Formula & Space group & System & Theory & Remark & Result \\
\hline
adsorbed rhodium cluster of 5 atoms on single-layer MoTe2 & - & lowest form found, unreacted with the surface & rev-vdW-DF2 & the same calculation in r2SCAN+rVV10 missed its lab check & energy per atom to break the cluster up completely into isolated adatoms on the surface 0.70 eV; E_(N−1) + E_1 − E_N (adsorbed clusters and isolated adatom) 0.82 eV; per-atom energy with the bulk metal as zero 2.04 eV; per-atom atomisation energy of the adsorbed cluster into gas-phase atoms, leaving the clean slab 4.07 eV \\
the gas-phase dissociation WOCl4(C2H4)⁻ → WCl4(C2H4)⁻ + O & - & - & ωB97M-V//ωB97X-D3(BJ) & not checked against measurements & 0 K dissociation energy 6.07 eV \\
β-Si3N4(0001) (6.0 OH/nm², 6.0 NH/nm²) & - & C atom (in C3H9Si; bonded to 3 H and Si; one of 3 alike) of the adsorbed product of the step O-H* + SiMe3(NMe2) → O-SiMe3* + HNMe2, coverage 0.67 per nm² & r²SCAN+rVV10 & the surface is metastable, as it has a lower form; the product may have lower forms & C–H bond length 1.09 Å; C–Si bond length 1.86 Å; height along the surface normal, measured from the adsorbate-free slab's topmost heavy atom 2.2 Å \\
interstitial Li atom in amorphous hydrogenated silicon carbonitride, a-SiCN:H, containing 21 at.% H & - & charge 0, mean over cells' lowest sites & DFT (r2SCAN) & this method missed its lab check; the glass is a bond-switching model; the guest binds to a flaw of the glass in some cells; charge or spin leaves the guest in some cells & shortest interatomic distance from Li 1.95 Å \\
slab model of the monoclinic HfO2 (101) surface (P21/c, free-standing, 8 cation layers) & - & bare & one-shot HSE06 on r²SCAN+rVV10 orbitals and geometries & not checked against measurements; the k-mesh can miss a band edge & electron affinity from the bulk CBM, averaged over both surfaces 1.29 eV \\
diamond cubic Si & Fd-3m & Zr on Si's site, neutral, Zr relaxed off the site, 1e20 defects/cm³, 300 K, relaxation-time approximation & HSE06 (partly with r²SCAN force constants) + T-matrix and Boltzmann transport & the same calculation in r2SCAN missed its lab check; from a small supercell, whose images affect the defect strongly & frequency at which the cumulative κ_L reaches 50% of its total 1.1 THz; phonon MFP at 50% thermal conductivity accumulation 2300 nm \\
2H-MoSe2 & P63/mmc & interstitial P, with the pure elements as reservoirs & rev-vdW-DF2 with HSE06 band edges & a lower state may be missing; not checked against measurements & defect formation energy E^f for a mid-gap Fermi level 2.35 eV; favoured charge state with the Fermi energy at the middle of the band gap -1 e \\
amorphous In-Ga-Zn oxide (In:Ga:Zn = 2:1:1) & - & O atom (bonded to 2 In and 2 Zn; 3.06 Å from the defect) at an O vacancy (charge 0; the missing O was bonded to 1 In, 1 Ga and 1 Zn; nearest metals Ga at 1.5 Å, In at 1.7 Å, Zn at 2.0 Å, Ga at 3.1 Å and Zn at 3.5 Å) & DFT (r2SCAN) & such values missed their lab check; a learned potential made the glass & NQCC C_Q for ¹⁷O -1.67 MHz; quadrupole asymmetry parameter η 0.84 \\
GaN & - & Fe on the Ga site complexed with the N vacancy (Fe_{Ga}–V_{N}), charge +2, spin 2, about Cs symmetry, nucleus: Ga with 3 N at 1.87 to 1.88 Å, 3.66 Å from the atom with the most spin & hybrid DFT (HSE06) & the isotropic part lacks core polarization & isotropic hyperfine parameter a(⁶⁹Ga) 4.30 MHz; anisotropic part (A∥ − a_iso)/2 of the ⁶⁹Ga hyperfine interaction -1.02 MHz \\
surface reaction SiH4* → SiH3* + H* over Rh(111) in the presence of 1.9 adsorbed acac groups per nm² & - & 1.57 nm² cell, acac: acetylacetonate & harmonic transition-state theory on r²SCAN+rVV10//rev-vdW-DF2 & the same calculation in rev-vdW-DF2 missed its lab check on clean surfaces' barriers; an adsorbed state may be short-lived; it may split as it lands; the saddle is mainly another motion than the bond's breaking; the slab's lower magnetic state isn't used & log10(k_f/s⁻¹) at 200 °C 12.2; log10(k_f/s⁻¹) at 300 °C 12.2; log10(k_f/s⁻¹) at 400 °C 12.2 \\
(101) surface of α-cristobalite SiO2 with a single-silanol density of 4.9 nm⁻² & - & Cl atom (bonded to Al; accepting 2 H bonds from O) of intact adsorbed AlMe2Cl, coverage 0.61 per nm² & HSE06 ΔSCF on r²SCAN+rVV10 geometries & its lab check passed, but had no case like this & Cl 2p3/2 binding energy (referenced to the vacuum level of the adsorbate-free surface, calibrated to one measured line) 204.60 eV \\
reduced-density amorphous InGaZnO4 (ρ = 4.75 g cm⁻³) & - & O atom (bonded to 2 In and 1 Zn; 2.66 Å from the defect) at an O vacancy holding one H (charge -1; as H on metal; the missing O was bonded to 3 In; nearest metals In at 2.0 Å, In at 2.2 Å, In at 2.3 Å, Ga at 3.2 Å and Zn at 3.6 Å) & LAK on r²SCAN geometries & such values missed their lab check; a learned potential made the glass; it may ionize in a larger cell; metals trap two of the electrons, and in HSE06 such forms are almost never as stable as charge +1 & NQCC C_Q for ¹⁷O 4.08 MHz \\
aqueous Ta–O cleavage intermediate of TaO(OH)2-OTaO(OH)2 (cluster model for Ta2O5) with F⁻ as the attacking species & - & 3 further explicit waters, etchant at 1 mol/L, a path on which the metal first binds the new group; at this point: with the bond whole and a new group other than water on the metal & ωB97M-V/SMD//B3LYP-D4 & - & Wiberg bond index of the Ta–O bond to the leaving group 0.95; charge of the central Ta in Knizia's intrinsic atomic orbital scheme 2.01 e; IAO atomic charge on the departing O atom -0.83 e; Ta–F Wiberg index for the newly created bond 0.59 \\
pristine α-Al2O3(0001) & - & band of the torsion of CH3 bonded to Si (2 modes per cell) at the reacting site after the step SiMe3(NMe2) → SiMe3* + NMe2*, 1.4 nm² cell & r²SCAN+rVV10 & such values missed their lab check in r2SCAN+rVV10; the product may have lower forms & harmonic band position averaged over modes with intensities as weights 316 cm^-1; harmonic frequency with H replaced by D 250 cm^-1 \\
adsorbate-free Mo(110) surface & - & ordered monolayer of the thiol C10H5F17S (R-SH → RS* + ½ H2, R = 1H,1H,2H,2H-perfluorodecyl), 3.58 molecules per nm², 1 per cell & optB88-vdW on rev-vdW-DF2 geometries & this kind of calculation missed its lab check; such changes were mostly too negative; noisy by about 0.05 eV & WF shift vs. uncoated substrate 0.00 eV \\
Si0.5Ge0.5(100)-(2×1) surface, each dimer atom capped by one H & - & etch step (*Si)2(*SiH)GeF + HF(g) → (*Si)(*SiH)GeF2 + *SiH (HF breaking the Ge-Si back bond), at a site where one Ge atom starts bonded to F at 1.76, Si at 2.40, Si at 2.41, Si at 2.45 Å, 1.22 nm² cell & HSE06-D3(BJ)//r²SCAN+rVV10 & r2SCAN+rVV10 missed its lab check on barriers; one random arrangement of the alloy & activation energy from the adsorbed state 1.98 eV; ΔE_TS (relative to the separated reactants) 1.49 eV; activation energy of the reverse reaction 1.41 eV \\
ZrPtGe & Pnma & r2SCAN structure, axes b < a < c & HSE06 + Boltzmann transport with a constant relaxation time & the same calculation in r2SCAN missed its lab check on Hall coefficients for a constant mean free path; its Fermi surface is small, so slight doping could change this greatly & ordinary low-field Hall coefficient R_H for B ∥ a at 295 K (negative for electrons) -211 ×10⁻¹⁰ m³/C; ordinary R_H at 295 K (H ∥ b, low-field limit, negative if electron-like) 59.6 ×10⁻¹⁰ m³/C; low-field ordinary R_H (295 K, H ∥ c) 132 ×10⁻¹⁰ m³/C; direction-averaged ordinary low-field Hall coefficient R_H at 295 K (negative for electrons) -6.49 ×10⁻¹⁰ m³/C \\
F⁻ attack on a SiH(GeH3)(OH)-GeH3 cluster representing SiGe with Si–Ge bond rupture in aqueous medium & - & 3 further explicit waters, etchant at 1 mol/L, associative path & PBE0-D3(BJ)/SMD//B3LYP-D4 & this method missed its lab check; the change with temperature is unreliable; ωB97M-V's barriers for Ge and SiGe are far above those from measured etch rates & common logarithm of the transition-state theory (TST) rate per bond per second in 1 molar etchant at 80 °C 4.9 \\
molecular N2 at an interstitial site in a-In-Zn-O (In:Zn atomic ratio 2:1) & - & at a site beside a void where it rests at charge 0 as an N2 molecule, with N bonded to Zn at 2.32 Å, and N bonded to no metal, Fermi level at the conduction band minimum, against N2 gas & hybrid DFT (HSE06) & a learned potential made the glass; not checked against measurements; without dispersion; one site in one model & formation energy in charge state 0 1.47 eV \\
the gas-phase dissociation YCl2(NHMe) → YCl2 + NHMe & - & - & PBE0-D3(BJ)//ωB97X-D3(BJ) & not checked against measurements & dissociation energy at 0 K 3.88 eV \\
Ru2Al3 in the amorphous state & - & melt-quenched & DFT (PBEsol) & a learned potential made the glass & density of states at the Fermi level 0.45 states/(eV atom); energy above the I4/mmm crystal 0.280 eV/atom \\
β-Ga2O3 & - & W on the Ga site (W_{Ga}), octahedral Ga site, charge +3, no free-carrier scattering, 1e20 defects/cm³ & HSE06 (partly with r²SCAN force constants) + T-matrix and Boltzmann transport & the same calculation in r2SCAN missed its lab check on dopants that give free carriers; the change in the bonds probably reaches beyond the atoms calculated & avg. phonon-defect scattering rate (ΔM only, f = 1.5 THz) 1.7 ns⁻¹; avg. phonon-defect scattering rate (ΔM only, f = 2 THz) 9.9 ns⁻¹; avg. phonon-defect scattering rate (ΔM only, f = 3 THz) 89 ns⁻¹; avg. phonon-defect scattering rate (ΔM only, f = 4 THz) 55 ns⁻¹; avg. phonon-defect scattering rate (ΔM only, f = 6 THz) 27 ns⁻¹ \\
RP Ba2SnO4 & - & stress-free, space group I4/mmm, the ideal Ruddlesden-Popper cell's axes a ≤ b & DFT (PBEsol) & - & lattice parameter a 4.151 Å; length of lattice vector b 4.151 Å; unit-cell edge length c 13.165 Å; cell volume divided by the number of formula units 113.43 Å3 \\
TiN(111), with a full layer of O in the places of the next N, and H on one O in three & - & reaction O-H* + RuCpEt(CO)2 → O-RuEt(CO)2* + CpH (RuCpEt(CO)2 = dicarbonyl(cyclopentadienyl)(ethyl)ruthenium), 0.93 nm² cell, gas at 10 Pa & transition-state theory on rev-vdW-DF2//r²SCAN+rVV10 & this method missed its lab check on sticking probabilities; from a constrained structure, not a true saddle; with estimated vibrations & log10 of the net turnover frequency in s⁻¹ at 150 °C, neglecting competing reactions -13.5; log10 of the net turnover frequency in s⁻¹ at 250 °C, neglecting competing reactions -11.4; log10 of the net turnover frequency in s⁻¹ at 350 °C, neglecting competing reactions -10.0; log10 of the net turnover frequency in s⁻¹ at 450 °C, neglecting competing reactions -8.9 \\
reaction Ti(cyclo[CCHCHCHCH])* → Ti* + cyclo[CCHCHCHCH]* on Al-terminated γ-TiAl(110) & - & - & harmonic transition-state theory on RPBE//rev-vdW-DF2 & - & log10(k_f/s⁻¹) at 200 °C -9.9; log10(k_f/s⁻¹) at 300 °C -5.9; log10(k_f/s⁻¹) at 400 °C -3.1; log10 of the reverse rate constant in s⁻¹ at 300 °C, per site at unit coverages 12.2 \\
a-In–Ga–Zn–O with cation ratio In:Ga:Zn = 1:2:1 & - & O atom (bonded to 1 In and 2 Ga at 1.83 to 2.16 Å), defect-free, quenched sample 3 & LAK on r²SCAN geometries & such values missed their lab check; a learned potential made the glass & NQCC C_Q for ¹⁷O 5.01 MHz \\
gaseous Al(iBu)Cl2 & - & name: dichloro(isobutyl)aluminium & ωB97M-V without VV10//ωB97X-D3(BJ) & not checked against measurements & α_iso (static, electronic) 15.1 Å3 \\
Ge-N cleavage by F⁻(aq) in Ge(OH)3-NH2 (oxidized Ge nitride surface, cluster model) & - & 3 further explicit waters, etchant at 1 mol/L, associative path & PBE0-D3(BJ)/SMD//B3LYP-D4 & this method missed its lab check & Gibbs energy ΔG at 25 °C of the third intermediate (an adduct) referenced to infinitely separated reactants 22.6 kJ/mol; Gibbs free energy of the fourth transition state (Ge-N bond cleavage) relative to the separated reactants at 25 °C 37.2 kJ/mol; G(product complex) − G(separated reactants) at 25 °C -4.7 kJ/mol \\
Au & Fm-3m & substitutional W (W_{Au}) & RPBE + defect scattering theory & it's magnetic in only some functionals & specific residual resistivity (dilute limit) 16.9 μΩ cm per at.% \\
SiF3I adsorbate on PtSi(011) with Si termination, indexed with axes b < a < c & - & - & RPBE//rev-vdW-DF2 & the same calculation in rev-vdW-DF2 missed its lab check & adsorption energy E_ads (negative = bound) 0.18 eV; formation energy relative to HF(g), SiH4(g), HI(g) and H2(g) -3.80 eV \\
perovskite SrTiO3 with 1 Ga_Ti and 1 Ta_Ti substitutions in 8 formula units & - & lowest arrangement found, stress-free, space group R3, pseudocubic axes a ≤ b ≤ c & DFT (PBEsol) & the same calculation in r2SCAN+rVV10 missed its lab check; functionals disagree on whether it's polar; the cell is polar, so this may be a frozen ferroelectric's response; omits the quantum motion that keeps real SrTiO3 non-polar & a-axis soft-mode frequency 55 cm^-1; soft-mode frequency (E ∥ b) 55 cm^-1; polar soft-mode frequency ω_SM along c 55 cm^-1; soft-mode share of the a-axis lattice permittivity 0.11; Δε_soft/ε_ion along b 0.11; relative contribution of the soft mode to the lattice dielectric constant along c 0.11 \\
gaseous N,N-dimethylpropylamine (NMe2Pr) & - & C atom (bonded to 2 H and 2 C), isolated molecule & r²SCAN ΔSCF on r²SCAN+rVV10 geometries & - & C 1s binding energy (referenced to the vacuum level, calibrated to one measured line) 290.46 eV; shift in C 1s core ionisation energy relative to carbon attached to 4 H in CH4 gas -0.38 eV; initial-state contribution to the carbon 1s chemical shift from carbon with 4 bonded hydrogen neighbours in CH4 vapour 0.42 eV; electronic relaxation part of the carbon 1s XPS shift, referenced to C attached to 4 H in CH4 vapour -0.80 eV \\